Calculated properties

When Hg4SSe2Te (space group P4/mmm) (in the unit cell of Pb4SSe2Te) is calculated with hybrid DFT (HSE06), the theoretical energy gap is 0.0 eV.